Q: What does r2SCAN+rVV10 give for the reaction ZrCl4 → ZrCl3* + Cl* (dissociative adsorption) on bare wurtzite ZnO(10-10) (calculated in a cell of 1.34 square nanometers)?
A: The post-reaction bond distance R(Zr-O) of the newly formed bond is 2.00 angstrom and the post-reaction bond distance R(Cl-Zn) of the newly formed bond is 2.28 angstrom.